| Compound | Space group | System | Method | Remark | Result |
|---|---|---|---|---|---|
| zinc-blende ZnS(110), with one H2S for each top Zn, a third of them split into SH and H | - | band of the S-H stretch of weakly hydrogen-bonded SH2 bonded to Zn (the 3rd highest in wavenumber of 3 such; 2 modes per cell) at the reacting site before the step S-H* + SiMe3(NMe2) → S-SiMe3* + HNMe2, 1.2 nm² cell | r2SCAN+rVV10 | - | mean length of the stretching bonds 1.370 Å; Cartesian force constant between the bond's two atoms (along the bond) 19.8 eV/Å²; hydrogen-bond length from H to S 2.41 Å |
| monoclinic HfO2 | P21/c | Ba on Hf's site next to W on Hf's site, charge -2, spin 1, about C1 symmetry, nucleus: Hf with 7 O at 2.04 to 2.24 Å, 3.35 Å from the atom with the most spin | hybrid DFT (HSE06) | hardly checked against measurements for such a metal; the isotropic part lacks core polarization | principal ¹⁷⁷Hf hyperfine value (smallest in size) 8.39 MHz; principal ¹⁷⁷Hf hyperfine value (middle in size) 8.86 MHz; principal ¹⁷⁷Hf hyperfine value (largest in size) 9.39 MHz |
| MgZn7Se8 | F-43m | interstitial Pd, an ordered alloy | r2SCAN with HSE06 band edges | a lower state may be missing | zero phonon line (electron capture at charge +1) 1.73 eV; relaxation energy (electron capture at charge +1) 0.50 eV; emission width at 300 K (electron capture at charge +1) 0.39 eV |
| interstitial P in the subsurface of Si-terminated NbSi₂(101̄2) | - | 1.0 phosphorus atoms per nm², in the most stable of the sites lying 2.15 to 4.3 Å under the surface | rev-vdW-DF2 | metastable, as a structure with a displaced host atom lies over 1 eV lower | vibrational frequency of P in the fixed host (lowest of three modes) 336 cm⁻¹; vibrational frequency of P in the fixed host (middle of three modes) 373 cm⁻¹; vibrational frequency of P in the fixed host (highest of three modes) 389 cm⁻¹ |
| a-InGaZnO (In:Ga:Zn = 2:1:2) | - | O atom (bonded to 1 In, 1 Ga and 1 Zn; to 1 In, 1 Ga and 2 Zn without the defect; 2.70 Å from the defect) at an O vacancy (charge 0; the missing O was bonded to 1 In, 1 Ga and 1 Zn; nearest metals Ga at 1.7 Å, Zn at 1.8 Å, Zn at 2.6 Å, In at 2.9 Å and Ga at 3.7 Å) | DFT (r2SCAN) | such values missed their lab check; a learned potential made the glass; the sign means little, as η is near 1 | quadrupole coupling C_Q of ¹⁷O 4.68 MHz; field-gradient asymmetry η 0.99 |
| Mn at the grain boundary of a Σ3 (110) twist bicrystal of bcc Mo | - | substitutional at Mo site, 2.37 solute atoms/nm² | DFT-PBEsol | the functionals differ on the solute's moment | magnetic moment of the Mn solute 2.34 μB |
| Ru(0001)-p(2×2)-O (θ = 1/4, hcp sites) | - | C atom (in C7H9; bonded to H and 2 C, and to Ru of the surface; C-C 1.46 Å, C-surface Ru 2.15 Å) of the adsorbed product of the step Ru(EtCp)2 → Ru(EtCp)* + EtCp*, coverage = 0.99/nm2 | RPBE ΔSCF on r2SCAN+rVV10 geometries | not checked against measurements; the product may have lower forms | core-level C 1s binding-energy shift (relative to C bonded to H, 2 C and Ru in gaseous Ru(EtCp)2, the lower in binding energy of 2 such, after adding the adsorbate-free surface's work function) -0.96 eV |
| w-aluminum nitride | - | Ga_{Al}-Hᵢ, charge 0, spin 1/2, about Cs symmetry, nucleus: Al with 4 N at 1.88 to 1.90 Å, 3.97 Å from the atom with the most spin | hybrid DFT (HSE06) | this charge is never the stable one; the isotropic part lacks core polarization | principal ²⁷Al hyperfine value (smallest in size) 22.9 MHz; principal ²⁷Al hyperfine value (middle in size) 22.9 MHz; principal ²⁷Al hyperfine value (largest in size) 31.1 MHz |
| Zn_Ru substitutional defect in amorphous Ru₅₀Ti₅₀ | - | site-averaged | PBEsol on r2SCAN geometries | not checked against measurements; a learned potential made the glass | substitution energy (against bulk Zn and bulk Ru) 0.14 eV |
| a-In-Ga-O (cation ratio In:Ga = 2:1) | - | Ga atom (bonded to 5 O; 2.52 Å from the defect) at interstitial H (charge -1; as a hydroxyl; nearest metals Ga at 2.5 Å, In at 2.7 Å, In at 2.8 Å, In at 3.0 Å and In at 3.1 Å) | LAK on r2SCAN geometries | such values missed their lab check; a learned potential made the glass; it may ionize in a larger cell; metals trap two of the electrons, and in HSE06 such forms are almost never as stable as charge +1; includes a lasting rearrangement of the glass | quadrupole coupling C_Q of ⁷¹Ga 14.1 MHz |
| α-cristobalite SiO2(101) with 4.9 single silanols per nm² | - | reaction O-H* + BCl3 + NH3 → O-BCl2* + NH3·HCl (first ligand exchange), 1.63 nm² cell | r2SCAN+rVV10 | the saddle covers only a later part of the step; so low a frequency is only rough | lower bound on the transition state's imaginary frequency 33 cm-1 |
| a-GeS₂ | - | reaction Ge-S + H2 → Ge-H + H-S of one molecule with one Ge-S bond, lowest of all such bonds tested | r2SCAN on r2SCAN+rVV10 geometries | barely checked against measurements; a learned potential made the glass; probably about 0.2 eV too low, to judge by coupled cluster on molecules; a higher saddle may lie on the way | transition-state energy (relative to the free gas and the empty glass) 0.68 eV |
| polar o-HfO₂ co-doped with cation-site La (6.25%) and anion-site H (3.12%) | - | zero external stress, random alloy modelled by one Hf₃₀La₂O₆₂H₂ SQS | hybrid DFT (HSE06) | not checked against measurements | mean optical permittivity 4.42 |
| regular O atom (as a self-trapping site) near the interface of amorphous Al2O3 on amorphous InGaZn4O7 | - | 2-coordinated site (all Al) in amorphous Al₂O₃, 1.8 Å away from interface 1 | DFT (r2SCAN) | one site in one model; shallow levels aren't counted | stable charge across the gap of amorphous InGaZn4O7 0.00 e |
| 7-cation-layer free-standing (100) slab of NaCl-type MgO (Fm-3m) | - | 1 Ba (on Mg) per 79 Å² 3×3 cell, clean faces, dopants in the first cation layer | r2SCAN+rVV10 | this method missed its lab check | segregation energy from the film's middle (negative if favorable) -5.697 eV per Ba |
| orthorhombic titanium disilicide | Cmcm, No. 63 | Ni diffusion by exchange with a vacancy, on the Si site, paired with a V_Si, axes a < c < b, rich limits from the pure elements or spontaneous vacancy formation, competing phases ignored | RPBE on r2SCAN geometries | the same calculation in r2SCAN missed its lab check; diffusion in real samples may be far faster | activation energy of diffusion with equilibrium vacancies (Ti-rich) 1.47 eV; activation energy of diffusion with equilibrium vacancies (Si-rich) 2.16 eV |
| bare Cu₂O(111) surface | - | surface O atom (bonded to H and Cu, and to Si of the adsorbate; donating an H bond to O; 1.1 Å above the adsorbate-free surface's top heavy atom) beside reacted SiHMe3 (split into C3H9Si (on O) and OH (with O from the slab, with no bond to the surface)), coverage = 0.81/nm2 | r2SCAN+rVV10 | another termination may be more stable; the surface is metastable, as it has a lower form; includes a rearrangement of the slab; other products may be lower | bond length O-H 0.99 Å; bond length O-Cu 1.90 Å; bond length O-Si (to the adsorbate) 1.70 Å; hydrogen-bond length from H to its acceptor (donated to O) 1.80 Å |
| vacuum-separated Hf₀.₅Zr₀.₅O₂ (100) slab containing 6 cation planes and constructed from the antipolar orthorhombic structure (space group Pbca) | - | Miller indices referred to a 10.0 × 5.2 × 5.1 Å cell, alternating Hf and Zr planes, 1 H₂O adsorbed per 27 Å² cell on each surface | HSE06 on r2SCAN+rVV10 geometries | not checked against measurements; the bare film is only metastable; sensitive to the arrangement of H | change in ionisation energy from the bare film (from the bulk band edge, mean of both faces) -0.83 eV |
| product complex of the gas-phase ligand exchange Nb((CH3)3CN)(N(CH3)2)3 + Al(CH3)2Cl → Nb((CH3)3CN)(N(CH3)2)2Cl + Al(N(CH3)2)(CH3)2 | - | in the singlet electronic state | ωB97M-V//ωB97X-D3(BJ) | not checked against measurements | enthalpy at 298 K relative to the separated reactants -202.8 kJ/mol |
| the reaction (CH3)2NNH2* → CH3N(CH2)NH2* + H* on Rh(111) precovered with 9.9 CO per nm² | - | 1.01 nm² cell | rev-vdW-DF2 | this method missed its lab check on clean surfaces' barriers; the layer rearranges into a higher form than its reference, and a lower one may exist; any barrier to entering the layer is left out | energy of the transition state relative to the gas-phase reactant -1.01 eV |
| CH₃CNCH₂* dissociation to CH₃CN* and CH₂* on the mixed Ni/Si termination of NiSi(010) (b < a < c setting) | - | - | rev-vdW-DF2 | - | C-N distance in the transition state (breaking bond) 2.32 Å; magnitude of the transition state's imaginary frequency (rigid slab) 223 cm-1; net Bader charge on the adsorbate in the transition state -1.97 e; zero-point correction to the forward barrier -0.12 eV |
| the first transition state in the aqueous oxidation of the Si-H bond of Si(SiH3)2(OH)-H (a cluster model of silicon) by H2O2 | - | 3 further explicit waters, etchant at 1 mol/L, multistep oxidation; at this point: Si-O forms and H transfer | ωB97M-V/SMD//B3LYP-D4 | - | Si-H Wiberg bond order (bond to the leaving group) 0.78; intrinsic atomic orbital charge on the central Si 0.73 e; intrinsic atomic orbital charge on the leaving H -0.26 e; Si-O Wiberg bond order (forming bond) 0.32 |
| β-Si₃N₄(0001) with respective NH₂ and NH surface densities of 6.0 and 6.0 nm⁻² | - | reaction Al-N-H* + BCl3 → Al-N-BCl2* + HCl (next cycle's ligand exchange; following N-H* + AlMe3 → N-AlMe2* + CH4 and then N-AlMe2* + NH3 → N-AlMe(NH2)* + CH4 and then N-AlMe(NH2)* + NH3 → N-Al(NH2)2* + CH4; the grafted Al is bonded to one N and two NH2 of the surface), simulation cell of area 1.50 nm² | rev-vdW-DF2//r2SCAN+rVV10 | not checked against measurements | adsorption energy before reaction (negative if bound) -2.01 eV; reaction energy (from the separated reactants to the separated products) -0.80 eV; reaction energy (from the separated reactants to the separated products, at the best site found) -0.90 eV; reaction energy (from the separated reactants to the adsorbed products, before desorption) -1.32 eV; desorption energy of the gaseous product 0.51 eV |
| MnCl₂(101̄4) facet | - | top Mn atom (originally bonded to 5 Cl) carrying 1 C2H5 (the surface has 1 Cl fewer), cell area 1.58 nm² | r2SCAN+rVV10 | - | Bader charge of the Mn atom 1.37 e; total Bader charge of the ligands -0.56 e; outward displacement of the Mn atom -0.03 Å; length of the Mn atom's shortest bond to the surface 2.43 Å; number of the Mn atom's remaining bonds to the surface 3 |